First-principles data

(0001) Al5Nb6Zr surface in P6/mmm / DFT-r2SCAN / surface energy σ 2.15 J/m^2
InS3Si in R-3 / r²SCAN+rVV10 / average volume per atom 21.7 Å^3/atom